Crystal  Space group  Theory  Result
TiPtCuAl  F-43m  r2SCAN  shear modulus 46.3 GPa; Young's modulus 128 GPa; Poisson ratio 0.38; density 9.70 g/cm³; hydrostatic bulk modulus 180 GPa; universal anisotropy index 7.4
triiron silicide (Fe3Si)  Pm-3n  r2SCAN  field gradient Vzz (Fe) -6.49 ×10²¹ V/m²; field gradient's asymmetry (Fe) 0.00; field gradient Vzz (Si) 0.00 ×10²¹ V/m²
Y6Pd2Zn  Immm  r2SCAN  computed band gap 0.00 eV
Ti6GaN  R-3  r2SCAN  nearest neighbours (Ti–N) 2.06 Å; nearest neighbours (Ti–Ga) 2.81 Å